When W3Ir (space group Pm-3n) (on the lattice of Cr3Ir) is calculated with r²SCAN, the mean distance to the nearest neighbour is 2.374 Å and the mean distance from the W site to its 14 nearest neighbours is 2.679 Å. We ran HSE06+D3 on Ga2TeSe (space group No. 187) (-1.2% [11-20] uniaxial strain) and found that its lowest optical phonon at the zone centre (negative if imaginary) is 15.60 cm⁻¹. We ran PBEsol on Mo5WCo2 (space group No. 115) and found that its density of states within about 0.4 eV of the Fermi level is 1.123 states/eV per atom, its spin polarisation near the Fermi level is -14.88 %, its shear modulus (Hill average) is 124.3 GPa, its Young's modulus (Hill average) is 324.2 GPa, its highest zone-centre vibration of the computed cell is 311.2 cm⁻¹ and its largest spin moment on one atom is 0.953 μB. We ran PBEsol on MgRuO4 (space group Pnc2) and found that its lowest optical phonon at the zone centre (negative if imaginary) is 159.0 cm⁻¹. We ran PBEsol on YOF (space group No. 14) and found that its lowest optical phonon at the zone centre (negative if imaginary) is 62.64 cm⁻¹, its mean electronic relative permittivity is 3.295 and its long-wavelength refractive index (mean over directions) is 1.815. As measured, YOF (orthorhombic) has a refractive index of 1.76 (at 589 nm). When Zr2Si3C4Ge (space group No. 119) is calculated with PBEsol, the bulk modulus is 146 GPa. We ran PBEsol on Li2HgSnSeTe3 (space group Cm) (+0.8% uniaxial strain along [010]) and found that its energy relative to the unstrained cell is 0.228 meV/atom and its uniaxial stress, positive in tension is 0.302 GPa. When Ru4RhAl (space group No. 187) is calculated with r²SCAN, the resistivity from phonons at 300 K (in the basal plane) is 19.05 μΩ cm, the resistivity from phonons at 300 K (along c) is 82.30 μΩ cm, the electron-phonon coupling constant λ is 0.939 and the electrons' mean free path at 300 K is 3.345 nm. We ran PET-OMat-S (machine-learned potential) on CdHgSeTe (space group P3m1) and found that its bulk modulus is 37 GPa. We ran PBEsol on Pb5Se4Te (space group No. 160) and found that its hole mass (harmonic mean over directions) is 0.655 m_e, its elastic constant C11 is 54.79 GPa, its elastic constant C12 is 50.86 GPa, its elastic constant C13 is 5.11 GPa and its elastic constant C33 is 18.88 GPa. We ran PBEsol on Zr2TiAuN (space group No. 123) and found that its calculated band gap is 0.00 eV. When Mg2Ge2PBi3 (space group No. 5) is calculated with HSE06 (remark: doubtful: the run may have ended in a false, metastable or unconverged electronic or spin state), the calculated band gap is 0.00 eV.